a-Ge–As–Se (40 at.% Ge, 22 at.% As and 38 at.% Se); r²SCAN+rVV10 (remark: a learned potential made the glass); harmonic lattice specific heat C_V at 100 K: 0.223 J g⁻¹ K⁻¹; harmonic lattice specific heat C_V at 150 K: 0.271 J g⁻¹ K⁻¹; harmonic lattice specific heat C_V at 200 K: 0.294 J g⁻¹ K⁻¹; harmonic lattice specific heat C_V at 250 K: 0.306 J g⁻¹ K⁻¹; harmonic lattice specific heat C_V at 300 K: 0.313 J g⁻¹ K⁻¹; harmonic lattice specific heat C_V at 400 K: 0.320 J g⁻¹ K⁻¹
a-Ge–Sb–Se–S (23 at.% Ge, 29 at.% Sb, 24 at.% Se and 24 at.% S); r²SCAN+rVV10 (remark: a learned potential made the glass); harmonic lattice specific heat C_V at 500 K: 0.310 J g⁻¹ K⁻¹; harmonic lattice specific heat C_V at 600 K: 0.312 J g⁻¹ K⁻¹
amorphous Sb5Se72Te23; r²SCAN+rVV10 (remark: a learned potential made the glass); harmonic lattice specific heat C_V at 100 K: 0.209 J g⁻¹ K⁻¹; harmonic lattice specific heat C_V at 150 K: 0.237 J g⁻¹ K⁻¹; harmonic lattice specific heat C_V at 200 K: 0.250 J g⁻¹ K⁻¹; harmonic lattice specific heat C_V at 250 K: 0.257 J g⁻¹ K⁻¹; harmonic lattice specific heat C_V at 300 K: 0.261 J g⁻¹ K⁻¹; harmonic lattice specific heat C_V at 400 K: 0.265 J g⁻¹ K⁻¹
amorphous Si67B33 oxynitride with 14% N; r²SCAN+rVV10 (remark: a learned potential made the glass); harmonic lattice specific heat C_V at 500 K: 1.03 J g⁻¹ K⁻¹; harmonic lattice specific heat C_V at 600 K: 1.11 J g⁻¹ K⁻¹
amorphous Si46Al31Mg23 oxide; r²SCAN+rVV10 (remark: a learned potential made the glass); harmonic lattice specific heat C_V at 500 K: 1.01 J g⁻¹ K⁻¹; harmonic lattice specific heat C_V at 600 K: 1.06 J g⁻¹ K⁻¹
amorphous Co–Cr–Zr alloy (63 at.% Co, 20 at.% Cr and 17 at.% Zr); r²SCAN (remark: a learned potential made the glass); harmonic lattice specific heat C_V at 100 K: 0.236 J g⁻¹ K⁻¹; harmonic lattice specific heat C_V at 150 K: 0.307 J g⁻¹ K⁻¹; harmonic lattice specific heat C_V at 200 K: 0.341 J g⁻¹ K⁻¹; harmonic lattice specific heat C_V at 250 K: 0.359 J g⁻¹ K⁻¹; harmonic lattice specific heat C_V at 300 K: 0.369 J g⁻¹ K⁻¹; harmonic lattice specific heat C_V at 400 K: 0.380 J g⁻¹ K⁻¹
a-Si₀.₆₂Al₀.₁₈P₀.₁₃Mg₀.₀₇Ox; r²SCAN+rVV10 (remark: a learned potential made the glass); harmonic lattice specific heat C_V at 500 K: 0.977 J g⁻¹ K⁻¹; harmonic lattice specific heat C_V at 600 K: 1.04 J g⁻¹ K⁻¹
a-La₀.₄₃Al₀.₃₇Hf₀.₂Ox; r²SCAN+rVV10 (remark: a learned potential made the glass); harmonic lattice specific heat C_V at 500 K: 0.441 J g⁻¹ K⁻¹; harmonic lattice specific heat C_V at 600 K: 0.456 J g⁻¹ K⁻¹
a-InAlZnOx (In:Al:Zn = 80:13:7); r²SCAN+rVV10 (remark: a learned potential made the glass); harmonic lattice specific heat C_V at 100 K: 0.171 J g⁻¹ K⁻¹; harmonic lattice specific heat C_V at 150 K: 0.250 J g⁻¹ K⁻¹; harmonic lattice specific heat C_V at 200 K: 0.312 J g⁻¹ K⁻¹; harmonic lattice specific heat C_V at 250 K: 0.356 J g⁻¹ K⁻¹; harmonic lattice specific heat C_V at 300 K: 0.388 J g⁻¹ K⁻¹; harmonic lattice specific heat C_V at 400 K: 0.428 J g⁻¹ K⁻¹
amorphous Hf46Si36Zr18 oxide; r²SCAN+rVV10 (remark: a learned potential made the glass); harmonic lattice specific heat C_V at 100 K: 0.148 J g⁻¹ K⁻¹; harmonic lattice specific heat C_V at 150 K: 0.224 J g⁻¹ K⁻¹; harmonic lattice specific heat C_V at 200 K: 0.285 J g⁻¹ K⁻¹; harmonic lattice specific heat C_V at 250 K: 0.333 J g⁻¹ K⁻¹; harmonic lattice specific heat C_V at 300 K: 0.371 J g⁻¹ K⁻¹; harmonic lattice specific heat C_V at 400 K: 0.422 J g⁻¹ K⁻¹
a-SiNH (atomic ratio Si:N:H = 57:17:26, ρ = 2.455 g/cm³); r²SCAN+rVV10 (remark: a learned potential made the glass); harmonic lattice specific heat C_V at 100 K: 0.268 J g⁻¹ K⁻¹; harmonic lattice specific heat C_V at 150 K: 0.436 J g⁻¹ K⁻¹; harmonic lattice specific heat C_V at 200 K: 0.582 J g⁻¹ K⁻¹; harmonic lattice specific heat C_V at 250 K: 0.702 J g⁻¹ K⁻¹; harmonic lattice specific heat C_V at 300 K: 0.797 J g⁻¹ K⁻¹; harmonic lattice specific heat C_V at 400 K: 0.934 J g⁻¹ K⁻¹
amorphous germanium-selenium (20 at.% Ge and 80 at.% Se); r²SCAN+rVV10 (remark: a learned potential made the glass); harmonic lattice specific heat C_V at 100 K: 0.220 J g⁻¹ K⁻¹; harmonic lattice specific heat C_V at 150 K: 0.263 J g⁻¹ K⁻¹; harmonic lattice specific heat C_V at 200 K: 0.284 J g⁻¹ K⁻¹; harmonic lattice specific heat C_V at 250 K: 0.296 J g⁻¹ K⁻¹; harmonic lattice specific heat C_V at 300 K: 0.303 J g⁻¹ K⁻¹; harmonic lattice specific heat C_V at 400 K: 0.311 J g⁻¹ K⁻¹
a-Ge–Se (13 at.% Ge and 87 at.% Se); r²SCAN+rVV10 (remark: a learned potential made the glass); harmonic lattice specific heat C_V at 500 K: 0.313 J g⁻¹ K⁻¹; harmonic lattice specific heat C_V at 600 K: 0.315 J g⁻¹ K⁻¹
amorphous Si95Sr5 oxynitride with 93% N; r²SCAN+rVV10 (remark: a learned potential made the glass); harmonic lattice specific heat C_V at 500 K: 0.903 J g⁻¹ K⁻¹; harmonic lattice specific heat C_V at 600 K: 0.969 J g⁻¹ K⁻¹
amorphous Hf67Sr33 oxide; r²SCAN+rVV10 (remark: a learned potential made the glass); harmonic lattice specific heat C_V at 100 K: 0.139 J g⁻¹ K⁻¹; harmonic lattice specific heat C_V at 150 K: 0.199 J g⁻¹ K⁻¹; harmonic lattice specific heat C_V at 200 K: 0.244 J g⁻¹ K⁻¹; harmonic lattice specific heat C_V at 250 K: 0.276 J g⁻¹ K⁻¹; harmonic lattice specific heat C_V at 300 K: 0.300 J g⁻¹ K⁻¹; harmonic lattice specific heat C_V at 400 K: 0.329 J g⁻¹ K⁻¹
a-Ge–As–Te (36 at.% Ge, 18 at.% As and 46 at.% Te); r²SCAN+rVV10 (remark: a learned potential made the glass); harmonic lattice specific heat C_V at 500 K: 0.250 J g⁻¹ K⁻¹; harmonic lattice specific heat C_V at 600 K: 0.251 J g⁻¹ K⁻¹